According to r2SCAN, tetragonal CuNbZr<sub>2</sub> [No. 123] has a shortest Zr–Cu bond length of 2.88 Å and a shortest Zr–Nb bond length of 2.92 Å.

According to r2SCAN, orthorhombic ZnLa<sub>6</sub>Ge<sub>2</sub> [No. 71] has a shortest Ge–Ge distance of 2.52 Å, a shortest La–Ge bond length of 3.08 Å and a shortest La–Zn bond length of 3.20 Å.

At the r2SCAN level, tetragonal Cu<sub>2</sub>Rh<sub>5</sub>Mn [No. 139] shows a shortest Rh–Cu bond length of 2.62 Å, a shortest Mn–Rh bond length of 2.65 Å and a shortest Rh–Rh distance of 2.65 Å.

At the r²SCAN+U level, brownmillerite Fe<sub>2</sub>Sr<sub>2</sub>O<sub>5</sub> [No. 57] shows a shortest Fe–O bond length of 1.86 Å and a shortest Sr–O bond length of 2.47 Å.

At the r2SCAN level, monoclinic PuTbEu<sub>2</sub>O<sub>6</sub> [No. 12] shows a shortest Pu–O bond length of 2.20 Å, a shortest Tb–O bond length of 2.24 Å and a shortest Eu–O bond length of 2.36 Å.

According to r²SCAN+rVV10, monoclinic Bi<sub>3</sub>In<sub>3</sub>Sr [No. 11] has a shortest In–Bi bond length of 3.04 Å, a shortest In–In distance of 3.08 Å, a shortest Bi–Bi distance of 3.11 Å and a shortest Sr–Bi bond length of 3.45 Å.

At the r2SCAN level, L10 PdCo shows a shortest Co–Co distance of 2.64 Å and a shortest Pd–Pd distance of 2.64 Å.

At the r2SCAN level, tetragonal NpCdErO<sub>6</sub> [No. 102] shows a shortest Np–O bond length of 2.01 Å, a shortest Er–O bond length of 2.20 Å and a shortest Cd–O bond length of 2.26 Å.

At the r²SCAN+U level, rhombohedral PuAgCl<sub>6</sub> [No. 148] shows a shortest Pu–Cl bond length of 2.54 Å and a shortest Ag–Cl bond length of 2.67 Å.

According to r2SCAN, rhombohedral NpPbCa<sub>2</sub>O<sub>6</sub> [No. 146] has a shortest Np–O bond length of 2.07 Å, a shortest Ca–O bond length of 2.31 Å and a shortest Pb–O bond length of 2.41 Å.

According to r2SCAN, hexagonal AuTi<sub>4</sub>SiN<sub>2</sub> [No. 187] has a shortest Ti–N bond length of 2.06 Å, a shortest Ti–Si bond length of 2.65 Å and a shortest Ti–Au bond length of 2.83 Å.

At the r2SCAN level, Nb2VB6 [P6/mmm] shows a shortest B–B distance of 1.77 Å, a shortest V–B bond length of 2.31 Å and a shortest Nb–B bond length of 2.43 Å.

At the r2SCAN level, monoclinic SnRhLi<sub>4</sub>O<sub>6</sub> [No. 5] shows a shortest Rh–O bond length of 1.96 Å, a shortest Li–O bond length of 2.02 Å and a shortest Sn–O bond length of 2.06 Å.

According to r2SCAN, monoclinic SnAuF [No. 5] has a shortest Sn–F bond length of 2.11 Å and a shortest Au–Sn bond length of 2.74 Å.

At the r2SCAN level, monoclinic NiBaP [No. 14] shows a shortest Ni–P bond length of 2.17 Å and a shortest Ba–P bond length of 3.28 Å.

According to r2SCAN, Ni12Pt3Zn [P4/mmm] has a shortest Ni–Ni distance of 2.49 Å, a shortest Ni–Zn bond length of 2.49 Å and a shortest Ni–Pt bond length of 2.55 Å.

At the r²SCAN+U level, Sr3LaBiCu2HgO10 [P1] shows a shortest Cu–O bond length of 1.87 Å, a shortest Hg–O bond length of 2.00 Å, a shortest Bi–O bond length of 2.06 Å, a shortest La–O bond length of 2.48 Å and a shortest Sr–O bond length of 2.57 Å.

According to r²SCAN+rVV10, trigonal PaNaKBr<sub>6</sub> [No. 163] has a shortest Pa–Br bond length of 2.81 Å, a shortest Na–Br bond length of 2.93 Å and a shortest K–Br bond length of 3.23 Å.

According to r2SCAN, tetragonal SnPd<sub>9</sub>Ti<sub>2</sub> [No. 123] has a shortest Ti–Pd bond length of 2.72 Å, a shortest Pd–Pd distance of 2.73 Å and a shortest Pd–Sn bond length of 2.78 Å.

At the r²SCAN+rVV10 level, RbMnThS3 [Cmcm] shows a shortest Mn–S bond length of 2.38 Å, a shortest Th–S bond length of 2.79 Å and a shortest Rb–S bond length of 3.34 Å.

According to r2SCAN, tetragonal InPtRh<sub>2</sub> [No. 139] has a shortest Rh–In bond length of 2.77 Å and a shortest Rh–Pt bond length of 2.77 Å.

According to r2SCAN, Na2Ga2SiS6 [Fdd2] has a shortest Si–S bond length of 2.12 Å, a shortest Ga–S bond length of 2.25 Å and a shortest Na–S bond length of 2.81 Å.

According to r2SCAN, RaCe2FeS5 [I4/mcm, #140] has a shortest Fe–S bond length of 2.29 Å, a shortest Ce–S bond length of 2.82 Å and a shortest Ra–S bond length of 3.43 Å.

At the r2SCAN level, monoclinic BiTb<sub>2</sub>Na<sub>3</sub>S<sub>6</sub> [No. 12] shows a shortest Tb–S bond length of 2.76 Å, a shortest Bi–S bond length of 2.82 Å and a shortest Na–S bond length of 2.89 Å.